compound	system	theory	remark	result
diamond-cubic germanium	Zn at an interstitial site, lowest-energy structure taken separately for each charge	r²SCAN	one charge would lose its carrier to a band	(2+/+) CTL above the VBM -0.17 eV; pressure coefficient of the (+2/+1) transition level relative to the valence band maximum 3 meV/GPa; pressure derivative of the (+2/+1) level depth below the conduction-band minimum 44 meV/GPa
gaseous Ru(allyl)I(CO)3	name: (allyl)tricarbonyliodoruthenium	ωB97M-V//ωB97X-D3(BJ)	-	I 5p character of the orbital vacated on vertical ionization 88 %; C 2p character of the orbital vacated on vertical ionization 5 %; Ru 4d character of the orbital vacated on vertical ionization 4 %; root-mean-square (RMS) radius of the orbital from which the electron is removed in vertical ionization 1.7 Å
non-crystalline TiO2 with 4.1 surface OH groups per square nanometer	tetrakis(dimethylamido)hafnium adsorbed on a full inhibitor layer of butanethiol (bound by BuSH + OH* → C4H9S* + H2O; 2.7 per nm²), less one molecule per cell,, lateral cell area: 1.46 nm²	transition-state theory on rev-vdW-DF2//r²SCAN+rVV10	not checked against measurements; one patch of a glass that a learned potential made; with estimated vibrations	Arrhenius E_des for intact molecular desorption at 250 °C 1.58 eV; 150 °C rate constant for desorption as the intact molecule, as log10(k/s⁻¹) 4.2; 250 °C rate constant for desorption as the intact molecule, as log10(k/s⁻¹) 7.8; 350 °C rate constant for desorption as the intact molecule, as log10(k/s⁻¹) 10.2
NbO2(OH)3²⁻ ion in water solution	distorted trigonal bipyramidal, singlet	B3LYP-D4/C-PCM with no outer waters	-	niobium–oxo bond distance 1.803 Å; shortest Nb–O(hydroxide) distance 2.055 Å; Nb–OH bond length (max) 2.088 Å
gas-phase bond cleavage in WCl5(OH)⁻ yielding WCl4(OH) + Cl⁻	-	ωB97M-V//ωB97X-D3(BJ)	not checked against measurements; far from the other functionals	ΔE_diss(0 K) 2.49 eV
clean Ru(0001)	reaction [C2H5O]* + HfCl4 → Cl* + [C2H5O]HfCl3* at a full inhibitor layer of ethanol (bound by EtOH → C2H5O* + ½ H2; 5.7 per nm²), less one molecule per cell,, lateral cell area: 1.57 nm²	r²SCAN+rVV10	not checked against measurements; the separated products may be too high	ΔE_rxn (separated reactants → separated products) -0.81 eV
CH2C(NH)NH2(ads) → CH2C(N)NH2(ads) + H(ads) on NiSi(111) with mixed Ni/Si termination	-	r²SCAN+rVV10//rev-vdW-DF2	the same calculation in rev-vdW-DF2 missed its lab check	E_a from the adsorbed reactant 1.21 eV
gas-phase reaction SiI(CH3)3 → Si(CH3)3 + I	-	PBE0-D3(BJ)	not checked against measurements	reaction enthalpy at 298 K 333.5 kJ/mol; reaction entropy at 298 K and 1 bar 137 J/(mol K)
gaseous tBuSH	name: tert-butanethiol	PBE0-D3(BJ)//ωB97X-D3(BJ)	not checked against measurements; the ion is at best metastable	adiabatic electron affinity (anion is a weakly bound complex of fragments) -0.44 eV; vertical detachment energy (VDE) of the anion as a loosely bound fragment complex 2.42 eV
gas-phase reaction GeH3Et → GeH3 + Et	-	CCSD(T)//PBE0-D3(BJ)	-	enthalpy of bond dissociation at 298 K 313.9 kJ/mol
gas-phase ion-pair formation e⁻ + Si(allyl)Cl3 → SiCl3⁻ + allyl⁺ + e⁻	-	CCSD(T)//ωB97X-D3(BJ)	not checked against measurements	0 K thermochemical limit for the reaction 8.54 eV
low quartz (silica)	vanadium incorporated on the Si sublattice, lowest-energy structure taken separately for each charge	DD-r²SCAN	not checked against measurements	Ω_rel at q = 0 10.8 Å^3